An O atom (bonded to 4 In; 2.82 Å from the defect) at interstitial H (charge -1; as a hydroxyl; nearest metals Zn at 2.5 Å, In at 2.5 Å, In at 2.7 Å, In at 2.8 Å and In at 3.0 Å) in a-In–Ga–Zn–O with cation ratio In:Ga:Zn = 4:1:1 was studied in LAK on r2SCAN geometries (remark: such values missed their lab check; a learned potential made the glass; metals trap two of the electrons, and in HSE06 such forms are almost never as stable as charge +1; includes a lasting rearrangement of the glass), where its oxygen-17 quadrupolar coupling C_Q equals 4.23 MHz.

An O atom (bonded to 2 In, 1 Ga and 1 Zn; 2.95 Å from the defect) at an O vacancy holding one H (charge -1; as H on metal; the missing O was bonded to 1 In, 1 Ga and 2 Zn; nearest metals In at 1.7 Å, Zn at 2.1 Å, Zn at 2.2 Å, Ga at 2.6 Å and Ga at 3.5 Å) in a-In–Ga–Zn–O with cation ratio In:Ga:Zn = 1:1:2 was studied in HSE06 on r2SCAN geometries (remark: such values missed their lab check; a learned potential made the glass; metals trap two of the electrons, and in HSE06 such forms are almost never as stable as charge +1), where its oxygen-17 quadrupolar coupling C_Q equals -4.21 MHz.

An O atom (bonded to 1 In and 2 Ga; 3.38 Å from the defect) at an O vacancy (charge 0; the missing O was bonded to 1 In and 2 Ga; nearest metals In at 1.6 Å, Ga at 1.7 Å, Ga at 2.4 Å, Ga at 3.2 Å and Ga at 3.7 Å) in amorphous In-Ga oxide (In:Ga = 1:2) was studied in LAK on r2SCAN geometries (remark: such values missed their lab check; a learned potential made the glass), where its oxygen-17 quadrupolar coupling C_Q equals 4.51 MHz.

An O atom (bonded to 4 In; 3.99 Å from the defect) at an O vacancy (charge +2; the missing O was bonded to 4 In; nearest metals In at 2.1 Å, In at 2.2 Å, In at 2.5 Å, In at 2.7 Å and In at 3.0 Å) in a-In–Ga–Zn–O with cation ratio In:Ga:Zn = 10:1:1 was studied in HSE06 on r2SCAN geometries (remark: such values missed their lab check; a learned potential made the glass; includes a lasting rearrangement of the glass), where its oxygen-17 quadrupolar coupling C_Q equals 3.30 MHz.

An O atom (bonded to 3 In; 3.19 Å from the defect) at an O vacancy (charge +2; the missing O was bonded to 1 In and 2 Ga; nearest metals Ga at 1.9 Å, Ga at 2.1 Å, In at 2.1 Å, In at 3.3 Å and Ga at 3.5 Å) in a-In–Ga–Zn–O with cation ratio In:Ga:Zn = 3:2:1 was studied in LAK on r2SCAN geometries (remark: such values missed their lab check; a learned potential made the glass; includes a lasting rearrangement of the glass), where its oxygen-17 quadrupolar coupling C_Q equals 4.48 MHz.

An O atom (bonded to 1 Ga and 3 Zn; 2.66 Å from the defect) at an O vacancy (charge +2; the missing O was bonded to 1 Ga and 3 Zn; nearest metals Ga at 2.0 Å, Zn at 2.1 Å, Zn at 2.6 Å, Zn at 2.7 Å and Ga at 3.2 Å) in amorphous gallium zinc oxide with an atomic Ga:Zn ratio of 1:5 was studied in LAK on r2SCAN geometries (remark: such values missed their lab check; a learned potential made the glass), where its oxygen-17 quadrupolar coupling C_Q equals 2.82 MHz.

Within LAK on r2SCAN geometries, an O atom (bonded to 3 In and 1 Zn at 2.06 to 2.20 Å) in amorphous In-Zn oxide (In:Zn = 1:2) (defect-free, quenched sample 7) (remark: such values missed their lab check; a learned potential made the glass) is found to have an oxygen-17 quadrupolar coupling C_Q of -0.85 MHz.

An O atom (bonded to 3 In and 1 Zn at 1.93 to 2.30 Å) in amorphous indium zinc oxide with an atomic In:Zn ratio of 5:1 (sample 4, generated by quenching, no defect introduced) was studied in LAK on r2SCAN geometries (remark: such values missed their lab check; a learned potential made the glass), where its oxygen-17 quadrupolar coupling C_Q equals 3.58 MHz.

An O atom (bonded to 3 Ga; to 2 Ga and 1 Zn without the defect; 2.86 Å from the defect) at an O vacancy (charge 0; the missing O was bonded to 3 Ga; nearest metals Ga at 1.4 Å, Ga at 1.9 Å, Ga at 2.7 Å, Zn at 3.2 Å and Ga at 3.5 Å) in amorphous gallium zinc oxide with an atomic Ga:Zn ratio of 2:1 was studied in r²SCAN (remark: such values missed their lab check; a learned potential made the glass), where its oxygen-17 quadrupolar coupling C_Q equals 5.20 MHz and its quadrupolar asymmetry equals 0.14.

Within r²SCAN, an O atom (bonded to 3 Ga; 1.79 Å from the defect) at an O vacancy (charge 0; the missing O was bonded to 3 Ga; nearest metals Ga at 1.4 Å, Ga at 1.7 Å, Ga at 2.0 Å, Ga at 3.3 Å and Ga at 3.7 Å) in a-In–Ga–Zn–O with cation ratio In:Ga:Zn = 1:4:1 (remark: such values missed their lab check; a learned potential made the glass; includes a lasting rearrangement of the glass) is found to have an oxygen-17 quadrupolar coupling C_Q of 6.09 MHz and a quadrupolar asymmetry of 0.71.

An O atom (bonded to 1 In, 1 Ga and 1 Zn at 1.82 to 2.21 Å) in a-In–Ga–Zn–O with cation ratio In:Ga:Zn = 3:1:1 (sample 7, generated by quenching, no defect introduced) was studied in LAK on r2SCAN geometries (remark: such values missed their lab check; a learned potential made the glass), where its oxygen-17 quadrupolar coupling C_Q equals -4.31 MHz.

An O atom (bonded to 4 Zn; 2.88 Å from the defect) at an O vacancy with one H 2.3 Å away (charge -1; as H on metal; the missing O was bonded to 1 In and 4 Zn; the metals nearest to the vacant site are Zn at 1.5 Å, Zn at 1.7 Å, Zn at 2.0 Å, Zn at 2.4 Å and In at 2.4 Å) in amorphous In-Zn oxide (In:Zn = 1:5) was studied in r²SCAN (remark: such values missed their lab check; a learned potential made the glass; it may ionize in a larger cell; metals trap two of the electrons, and in HSE06 such forms are almost never as stable as charge +1), where its oxygen-17 quadrupolar coupling C_Q equals 2.36 MHz and its quadrupolar asymmetry equals 0.53.